First-principles data

[DFT-PBEsol] trigonal SrCa2CO [#156]: formation energy = -0.83 eV/atom
[PET-MAD-S 1.6 (machine-learned potential)] Si5C4Ge [Imm2]: formation energy = -0.03 eV/atom
[DFT (LDA)] orthorhombic CsPbBr3 [#38] (remark: doubtful: it includes the strain energy of another functional's geometry): formation energy = -1.51 eV/atom
[DFT-PBE] tetragonal ZrNiSi2 [#123]: formation energy = -0.48 eV/atom